Calculations on the reaction Ti-O + NH3 → Ti-NH2 + H-O of one molecule with one Ti-O bond in SrTiO3 (amorphous) (at one 1.92 Å bond picked as typical, with the attacked Ti bonded to 5 O, and the leaving O to 3 Ti and 2 Sr at angles of 84°, 92°, 102° and 114° to the bond) with r2SCAN+rVV10 (remark: a learned potential made the glass) yield a calculated zone-centre energy gap of the cell prior to the molecule's arrival of 3.28 eV and a calculated Γ-point band gap of the supercell in the pre-reaction complex of 3.33 eV.
Calculations on the reaction Si-O + NH3 → Si-NH2 + H-O of one molecule with one Si-O bond in densified vitreous SiO2 (attack on Si bonded to 4 O, cleaving one typical 1.62 Å bond to O that bridges 2 Si at 125°) with PBE0-D3(BJ) on r2SCAN+rVV10 geometries (remark: the glass is a bond-switching model; a higher saddle may lie on the way) yield a calculated Γ-point band gap of the cell at the transition state of 7.18 eV.
Calculations on the reaction Ge-Ge + HF → Ge-F + H-Ge of one molecule with one Ge-Ge bond in GeSe (amorphous) (at a 2.55 Å bond chosen as representative, where the Ge under attack is bound to 2 Se and 2 Ge and the departing Ge to 3 Se and 1 Ge, the latter's back bonds at 105°, 115° and 132° to the bond) with PBE0-D3(BJ) on r2SCAN+rVV10 geometries (remark: a learned potential made the glass) yield a calculated zone-centre energy gap of the cell prior to the molecule's arrival of 1.97 eV, a calculated Γ-point band gap of the supercell in the pre-reaction complex of 1.97 eV, a calculated Γ-point band gap of the cell at the transition state of 1.78 eV and a calculated product-state energy gap of the cell at the Gamma point of 1.86 eV.